Computed values

InB2As3 [P-6m2] by optB86b-vdW → density of electronic states g(E) within roughly 0.4 eV on either side of the Fermi level 0.298 states/eV per atom